ωB97M-V with measured sublimation enthalpies run on reaction Ru(CH2CHCH2)2(cod)(g) + 3 CH3CH(CH3)OH(g) → Ru(s) + 3 CH3C(CH3)O(g) + 14/3 CH3CHCH2(g), cod: 1,5-cyclooctadiene (remark: this method missed its lab check) finished: ΔH(298 K) of reaction = -0.06 eV
LAK on r2SCAN geometries run on amorphous InGaZnO4, In atom (bonded to 5 O; 3.04 Å from the defect) at interstitial H (charge +1; as a hydroxyl; nearest metals Ga at 2.4 Å, In at 2.5 Å, In at 2.7 Å, In at 2.9 Å and In at 3.0 Å) (remark: such values missed their lab check, which had only other elements; a learned potential made the glass; the sign means little, as η is near 1) finished: ¹¹⁵In nuclear quadrupole coupling constant (C_Q) = -158 MHz
r2SCAN meta-GGA run on amorphous indium gallium zinc oxide with an atomic ratio of In:Ga:Zn = 2:1:3, In atom (bonded to 5 O; 2.67 Å from the defect) at interstitial H (charge +1; as a hydroxyl; nearest metals Zn at 2.5 Å, In at 2.7 Å, In at 2.7 Å, In at 2.7 Å and Zn at 2.9 Å) (remark: such values missed their lab check, which had only other elements; a learned potential made the glass; includes a lasting rearrangement of the glass) finished: ¹¹⁵In nuclear quadrupole coupling constant (C_Q) = -291 MHz, electric field gradient asymmetry parameter = 0.65
harmonic transition-state theory on optB88-vdW//rev-vdW-DF2 run on surface reaction RuCl4* + H* → RuCl3* + HCl* on the Ru/Si-terminated (110) surface of CsCl-type RuSi (remark: the same calculation in rev-vdW-DF2 missed its lab check on barriers; only an estimate, as no saddle converged) finished: log10(k_f/s⁻¹) at 200 °C, per site at unit coverages = 2.7, log10(k_f/s⁻¹) at 300 °C, per site at unit coverages = 4.6, log10(k_f/s⁻¹) at 400 °C, per site at unit coverages = 6.0, log10 of the site-normalized backward rate constant in s⁻¹ at unit coverages, 300 °C = 10.1
r2SCAN ΔSCF run on c-boron nitride, N antisite on the B site (N_B), charge +2, atom: B with 4 N at 1.54 to 1.63 Å, 2.6 Å from the defect (remark: such values missed their lab check, which had only other elements) finished: B 1s binding energy shift with respect to the pristine bulk = 1.57 eV, initial-state B 1s binding-energy shift with respect to the pristine crystal = 1.57 eV, ΔE_B(B 1s) due to final-state effects (vs. the pristine host) = 0.00 eV
RPBE//r2SCAN+rVV10 run on Si(111), with one H on each top Si atom, etch step (*Si)GeHF2 → *SiF + GeHF(g) (GeHF leaving), 1.15 nm² cell (remark: r2SCAN+rVV10 missed its lab check on desorption) finished: E_rxn to the isolated products = 0.58 eV
r2SCAN+rVV10 on rescaled PBEsol geometries run on CoSi2, A step (close-packed, with a square microfacet) on the (111) surface, fluorite structure, unreconstructed, terrace ending in a whole Si-Co-Si layer, one layer high, from the vicinal (223) surface with terraces 15.2 Å wide, second lowest-energy edge termination in PBEsol at midway chemical potentials, whose least coordinated atom is Si with 5 neighbours, stoichiometric (remark: this method missed its lab check) finished: energy to form one repeat length of step edge = 1193 meV, step line energy = 317.9 meV/Å
RPBE//r2SCAN+rVV10 run on pristine C54-TiSi2(001), reaction HfCl4 → HfCl3* + Cl*, slab cell with a surface area of 1.57 nm² (remark: r2SCAN+rVV10 missed its lab check on barriers; an unconfirmed saddle; other bonds change too; the saddle may be that of another motion; the slab has a lower form) finished: transition-state energy relative to the adsorbed state = 0.12 eV, TS energy relative to separated reactants = -1.59 eV